Computed values

Task: estimate the r2SCAN meta-GGA result for an O atom (bonded to 1 In, 1 Ga and 1 Zn; 2.95 Å from the defect) at interstitial H (charge -1; as H on metal; nearest metals Ga at 1.5 Å, Zn at 2.7 Å, Ga at 2.8 Å, Ga at 3.0 Å and In at 3.0 Å) in amorphous InGaZnO4 of low density (5.24 g/cm³) (remark: not checked against measurements; a learned potential made the glass; usually not the lowest form at this charge; without the cell's charged background, about 0.2 eV higher per unit of positive charge; with the core hole its sign may differ).
Answer: ΔEB(O 1s, initial state) with respect to the pristine-film O average -0.26 eV and initial-state O 1s core-level shift (CLS) from the same atom's binding energy in the pristine structure 0.55 eV